amorphous oxide of In and Ga in the atomic ratio 1:2, Ga atom (bonded to 4 O; 3.16 Å from the defect) at interstitial H (charge +1; as a hydroxyl; nearest metals Ga at 2.4 Å, In at 2.6 Å, Ga at 3.1 Å, Ga at 3.2 Å and In at 3.2 Å) | HSE06 on r2SCAN geometries (remark: such values missed their lab check; a learned potential made the glass; includes a lasting rearrangement of the glass) | ⁷¹Ga quadrupolar coupling constant C_Q: 14.3 MHz
Si(100)-2×1 slab with one OH on every dimer atom on one side of the row and one H on every dimer atom on the other, reaction O-H* + O-AlMe(OiPr)* → (O)2Al(OiPr)* + CH4 (later ligand exchange; following O-H* + AlMe2(OiPr) → O-AlMe(OiPr)* + CH4; the grafted Al is bonded to one O and one OH of the surface), 1.18 nm² cell | HSE06-D3(BJ)//r2SCAN+rVV10 (remark: its k-points omit Γ, so the gap may be too wide) | calculated band gap of the thin slab before the reaction step (surface states included): 1.98 eV | top of the slab's occupied states referenced to vacuum before the step: -5.75 eV | energy of the slab's lowest unoccupied state relative to the vacuum level before reaction: -3.77 eV | calculated final-state band gap E_g of the thin slab (with surface states, without any gas-phase product): 1.97 eV | vacuum-aligned highest occupied eigenvalue of the slab in the final state without any gas-phase product: -5.14 eV | vacuum-aligned lowest empty level of the slab after reaction and purge of any gaseous product: -3.17 eV
acetylacetone (enol) adsorbed on chlorinated α-Al2O3(0001), with 5.1 terminal Cl and 5.1 bridging OH per nm², coverage 0.73 per nm², intact | ωB97M-V//r2SCAN+rVV10 (remark: not checked against measurements) | adsorption energy (negative if bound): -1.23 eV
OH-terminated α-cristobalite SiO2(101) with 4.9 OH nm⁻² as single silanols, reaction O-H* + TiCp(NMe2)3 → O-Ti(C5H5)(NMe2)2* + HNMe2 (first ligand exchange), 1.63 nm² cell | HSE06-D3(BJ)//r2SCAN+rVV10 (remark: r2SCAN+rVV10 missed its lab check on barriers; a barrierless path may exist; a higher saddle may lie on the way; includes a rearrangement after desorption; the saddle covers only a later part of the step) | overall ΔE‡ including the desorption step (greatest rise from any state to any that follows it): 0.27 eV
orthorhombic antipolar HfO2 (space group No. 61, Pbca) containing calcium on 3.12% and niobium on 6.25% of its cation sites, stress-free, one quasi-random Hf29Nb2CaO64 cell | HSE06 on r2SCAN+rVV10 geometries (remark: not checked against measurements) | calculated E_g (counting any defect levels): 4.68 eV
clean Ir(111) surface, band of the C-C stretch of CH3 bonded to C (one mode per cell) at the reacting site before the step Et* + H* → C2H6 (earlier: C2H6 dissociates at a bond to H), 1.0 nm² cell | rev-vdW-DF2 | average length of the bonds undergoing the stretching vibration: 1.516 Å
OH-terminated m-HfO2(-111) (terminal OH: 2.3 nm⁻², bridging OH: 2.3 nm⁻²), Zr atom (in C7H12NOZr; bonded to O, N and 5 C, and to 2 O of the surface) of the adsorbed product of the step O-Zr(C5H5)(NMe2)2* + H2O → O-Zr(C5H5)(NMe2)(OH)* + HNMe2 (earlier: ZrCp(NMe2)3 binds at O-H and loses NMe2 as HNMe2), coverage 0.76 per nm² | PBEsol ΔSCF on r2SCAN+rVV10 geometries (remark: its lab check passed, but had no case like this; its calibration, in a metal, may not carry over; the product may have lower forms; less sure for a transition metal in a compound) | Zr 3d5/2 BE (vs. E_vac of the adsorbate-free surface, one-point calibration to experiment): 186.05 eV
substitutional Ag (Si site) at the (011) twin boundary of NiSi in the MnP structure, 3.01 solute atoms per nm² | r2SCAN (remark: the solute's site lies off the boundary plane) | minimum Ag-Ni distance: 2.51 Å | minimum Ag-Si distance: 2.68 Å | Bader-analysis charge state of the silver solute (negative = electrons gained): -0.05 e | additional expansion perpendicular to the boundary plane vs. the clean boundary: 0.12 Å
non-crystalline GeSe2, one HF molecule, at one cell's bottleneck, in a ring of 10 Ge and 10 Se atoms, centred 2.55 Å from the nearest atom of the undisturbed glass, closest contact H to Se 2.11 Å, at the transition state | r2SCAN+rVV10 (remark: a learned potential made the glass) | overall charge on the molecule by Bader partitioning: -0.12 e | molecular bond length: 0.967 Å | max. glass-atom displacement: 0.49 Å | strain energy stored in the glass: 0.19 eV
Rh(CH2CHCHCH2)* → Rh(CH2CHCHCH)* + H* on Rh(100) | harmonic transition-state theory on RPBE//rev-vdW-DF2 | log10 of the rate constant of the forward reaction in s⁻¹ at 200 °C: 8.0 | log10 of the rate constant of the forward reaction in s⁻¹ at 300 °C: 8.8 | log10 of the rate constant of the forward reaction in s⁻¹ at 400 °C: 9.5 | common logarithm of the rate constant of the back reaction in s⁻¹ per site, at 300 °C and unit coverages: 8.4
clean Ru(10-10) surface after addition of 1.1 O/nm², recoil ejection of O from the surface, kick along the outward normal to the O atom, which has 3 O-Ru bonds to the surface and is outermost, 0.92 nm² cell at 0 K | r2SCAN+rVV10 on r2SCAN geometries (remark: the same calculation in r2SCAN missed its lab check on differences between elements' cohesive energies; r2SCAN probably overstates the slab's magnetism) | ΔE for removal of neutral O to infinity (all atoms frozen): 5.80 eV
4H-SiC in P63mc, Al on Si's site next to P on C's site, in its lowest form at each charge | HSE06 (remark: not checked against measurements) | relaxation volume in charge state 0: 14.6 Å3 | formation energy sensitivity to equibiaxial tensile strain in the (001) plane for the defect with charge 0, ∂E_form/∂ε: -414 meV/% | dE_f/dε (uniaxial stress ∥ [100], tensile ε > 0, q = 0): -164 meV/%
monoclinic InGaZnO4 in P2/m, No. 10, zinc-on-gallium antisite defect neighboring a tin-for-indium substitution, with its cations ordered, on the In site with 6 O neighbours at a mean 2.19 Å, net spin 1 μB at charge +1 and 0 μB at charge 0 | HISS + one-dimensional multiphonon theory with HSE06 coupling (remark: other routes probably dominate; such values missed their lab check badly, and real capture can be far faster) | electron capture cross section by direct multiphonon emission at 300 K for the defect in charge state +1: 7.2e-24 cm²
cubic diamond (C), tin-vacancy complex, charge 0, spin 1, about D3d symmetry, nucleus: C with 4 C at 1.52 to 1.55 Å, 2.4 Å from the atom with the most spin, mean of 12 alike | PBEsol on HSE06 geometries | isotropic HFCC for ¹³C: 4.14 MHz | b(¹³C) (where A∥ = a + 2b): 1.16 MHz | local spin population from Voronoi analysis: 0.016 electrons
displacement of 2 H2O from aqueous [Ga(H2O)6]³⁺ by one C10H8N2 to form [Ga(C10H8N2)(H2O)4]³⁺, ligand, in any protonation state: 2,2′-bipyridine | r2SCAN-D4/SMD//B3LYP-D4 with 12 explicit outer waters (remark: the same calculation in ωB97M-V/SMD missed its lab check; the method's mean absolute error on like measurements is 2.9 log units) | log₁₀ K_bind (25 °C): 8.0
Ge in Fd-3m, No. 227, periodically ordered alloy containing 1 Ga_Ge per 16 Ge lattice sites, neutral Ge15Ga cell of symmetry R3m, in tension along [111], other stresses relaxed | r2SCAN | true tensile stress σ at ε = 1%: 1.26 GPa | true tensile stress σ at ε = 2.5%: 3.14 GPa | true tensile stress σ at ε = 5%: 6.10 GPa | true tensile stress σ at ε = 7.5%: 8.73 GPa | true tensile stress σ at ε = 10%: 11.0 GPa | true tensile stress σ at ε = 12.5%: 12.9 GPa
gaseous Mo(O2CH)3, name: tris(formato)molybdenum | G0W0@ωB97X-D3(BJ)//ωB97X-D3(BJ) (remark: not checked against measurements) | electron binding energy of occupied level 1, numbered downward from the highest with degenerate levels taken together: 9.1 eV | electron binding energy of occupied level 2, numbered downward from the highest with degenerate levels taken together: 11.9 eV | electron binding energy of occupied level 3, numbered downward from the highest with degenerate levels taken together: 12.1 eV | electron binding energy of occupied level 4, numbered downward from the highest with degenerate levels taken together: 12.3 eV | electron binding energy of occupied level 5, numbered downward from the highest with degenerate levels taken together: 12.6 eV | electron binding energy of occupied level 6, numbered downward from the highest with degenerate levels taken together: 12.9 eV
W(110) clean surface, reaction O2 → O* + O* (dissociative adsorption), 1.13 nm² cell | r2SCAN+rVV10 (remark: not checked against measurements) | E(product) − E(separated reactants): -7.60 eV | energy of reaction from isolated reactants to product, at the best site identified: -8.96 eV
hexagonal La2O3 in P-3m1, Al on La's site next to interstitial O, charge +1, spin 1/2, about C1 symmetry, nucleus: La with 7 O at 2.34 to 2.72 Å, 4.79 Å from the atom with the most spin | r2SCAN on HSE06 geometries (remark: the isotropic part lacks core polarization) | isotropic hyperfine constant a_iso of ¹³⁹La: 23.5 MHz | axial component T of the ¹³⁹La A-tensor (A∥ = a_iso + 2T): 5.07 MHz
HfO2/SiO2 on Si0.5Ge0.5(001) pseudomorphically strained to Si, Hf atom (bonded to 6 O at 1.95 to 2.48 Å; 0.8 Å into the amorphous SiO2 from the SiO2/HfO2 interface nearest the channel's lower face) in a stack | HSE06 (remark: one small model of the interface; the alloy is an ordered stand-in) | q_Hf (IAO, ground state): 1.65 e
beta-Si3N4, interstitial hydrogen atom neighboring a magnesium-for-silicon substitution, net spin 1 μB at charge -2 and 0 μB at charge -3 | DD-r2SCAN (remark: one charge is never the lowest (negative U); it has rearranged away from the named sites; the pair isn't bound at some charges; one vibration describes it poorly; from an extrapolated curve; such barriers missed their lab check, and real ones can be far lower) | classical hole trapping barrier from configuration-coordinate potential energy curves, defect charge -3 before capture: 2.20 eV
otherwise clean Si(001)-2×1 with rebonded SB steps, reaction Br* + H* → HBr(g) (recombinative desorption) at the two atoms of the upper terrace's last dimer (Si-Br and Ge-H), 4.73 nm² cell | RPBE//r2SCAN+rVV10 (remark: not checked against measurements; a structure isn't fully relaxed; other bonds change too; the steps were kept buckled, though a level form with spins is lower in some methods) | reaction energy with products at infinite separation: 1.84 eV | product desorption energy: -0.23 eV
amorphous In-Zn oxide (In:Zn = 5:1), In atom (bonded to 5 O; 3.87 Å from the defect) at an O vacancy holding one H (charge +1; as H on metal; the missing O was bonded to 3 In; nearest metals In at 1.9 Å, In at 2.0 Å, In at 2.1 Å, In at 3.6 Å and In at 3.7 Å) | r2SCAN (remark: such values missed their lab check, which had only other elements; a learned potential made the glass; the sign means little, as η is near 1) | quadrupole coupling constant C_Q of ¹¹⁵In: 126 MHz | η_Q: 0.91
zinc-blende CdTe in F-43m, Ge on Cd's site, in its lowest form at each charge | HSE06 (remark: not checked against measurements) | isotropic elastic dipole in charge state 0 (positive for lattice expansion): 1.8 eV